First-principles data

reduced-density amorphous InGaZnO₄ (ρ = 5.53 g cm⁻³), O atom (neighbours Zn at 1.84 Å (which has 4 O), Zn at 1.87 Å (4 O), In at 2.11 Å (5 O)), defect-free quenched configuration #3, spectral broadening 1 eV, measured ZnO peak used as the energy calibration standard by r2SCAN with half a core hole (remark: such values missed their lab check; a learned potential made the glass) => O K-edge XANES onset energy at σ = 0.25 Mb 531.44 eV, spectral centroid Ec of the oxygen K-edge absorption in the range 528 to 548 eV 538.89 eV, O K-edge XANES peak energy (peak 1 of 5) 533.5 eV, energy position of oxygen K-edge XANES peak 2 of 5 536.7 eV, position of the 3rd of 5 oxygen K-edge X-ray absorption peaks 538.6 eV, photon energy of the 4th of 5 absorption maxima at the oxygen K edge 544.2 eV